Calculated properties

formula	space group	system	functional	result
InV2	I4/mmm	-	r2SCAN meta-GGA	lattice constant a 3.185 Å; lattice constant c 9.389 Å; density 7.558 g/cm³; mean distance to the nearest neighbour 2.626 Å; shortest distance between two atoms 2.496 Å
Co9Mg2Ca	C2/m	Ag(Mg), on 1 of 6 sublattice sites	DFT (PBEsol)	lattice constant a 8.353 Å; lattice constant b 4.823 Å; lattice constant c 8.221 Å; mean distance from the doped site to its 16 nearest neighbours 2.858 Å; change in volume per atom -0.089 %